First-principles data

Q: What does DFT (LDA) give for Sc5CuZn4 intermetallic (space group P4/mmm)?
A: The average DOS within approximately ±0.2 eV of the Fermi level is 0.957 states/eV per atom.

Task: estimate the SCAN result for the As(P) defect (next to 6 Hf and 3 Os) in hafnium osmium phosphide (HfOsP) (space group P31m) (1 in every 9 substituted).
Answer: average DOS within approximately ±0.4 eV of the Fermi level 0.418 states/eV per atom

Task: estimate the hybrid DFT (HSE06) result for the Nb(Sc) defect in thortveitite (scandium disilicate) (space group C2/m) (1 in every 6 substituted).
Answer: calculated largest gap near E_F 3.593 eV, calculated occupied-unoccupied gap 1.979 eV, net spin magnetic moment per cell 2 μB and largest on-site spin moment 1.211 μB

Q: What does DFT-PBEsol give for the Lu(Yb) defect in ytterbium chromium silicide (YbCr2Si2) (space group I4/mmm) (1 in every 5 substituted) (remark: doubtful)?
A: The cell length a is 3.720 Å, the mean dopant–neighbour distance over the 8 closest atoms is 2.897 Å and the volumetric strain based on volume per atom is -0.200 %.